DFT results

According to RPBE on r²SCAN+rVV10 geometries, single Sn atom on freestanding 1T-TiS2 monolayer with one S vacancy in the top S layer (remark: not checked against measurements) has a barrier to pass through the sheet from its deepest site of 3.26 eV.
At the r²SCAN+rVV10 level, Hf single atom + 2 V_Se2 (adjacent columns) in free-standing 1H-MoSe2 monolayer (remark: not checked against measurements; leaving the opening costs more; at its deepest site the atom has taken the place of one Mo, which it pushed off) shows a barrier to pass through the sheet from its deepest site of 1.46 eV.
At the RPBE on r²SCAN+rVV10 geometries level, a single Nb atom adsorbed on a free-standing 1H-MoS2 monolayer containing one substitutional Re at one Mo site (remark: not checked against measurements; assumes that the spin changes freely; a lower state that displaces an atom of the sheet isn't counted) shows a barrier to pass through the sheet from its deepest site of 3.09 eV.
At the rev-vdW-DF2 on r²SCAN+rVV10 geometries level, isolated Cd atom on substrate-free 1H-MoTe2 single layer with a through-thickness Te divacancy, one Te atom missing from each face at the same lateral site (remark: not checked against measurements; may not be converged; at its deepest site the atom has taken the place of one Mo, which it pushed off) shows a barrier to pass through the sheet from its deepest site of 0.84 eV.